First-principles data

rearranged OH-terminated amorphous InGaZnO$_4$ after adsorption of 3.4 HCl/nm², 1.16 nm² cell by r2SCAN+rVV10 (remark: a rebuilt layer, which a real surface needn't reach; from a provisional projection; one patch of a glass that a learned potential made) => mean Cl-Zn ICOHP (added Cl bonded to 1 Zn) -1.86 eV, mean Cl-Zn bond order ICOBI (added Cl bonded to 1 Zn) 0.28